When zinc blende AlN with Ge on 18.8% of the cation sites and compensating vacancies on 6.25% of the cation sites (stress-free, one quasi-random Al36Ge9N48 cell) is calculated with r2SCAN+rVV10, the volume per cation is 21.01 Å^3.

When wurtzite Ga0.75Sc0.25N with 16.7% Y on the cation sublattice (no applied stress, one quasirandom Ga28Sc12Y8N48 supercell, lowest-energy route found for polarity inversion of 48 f.u., path unconstrained) is calculated with r2SCAN+rVV10, the average volume per cation in the transition-state structure is 26.15 Å^3, the transition-state c/a ratio is 1.510 and the calculated E_gap (at the transition state) is 2.28 eV.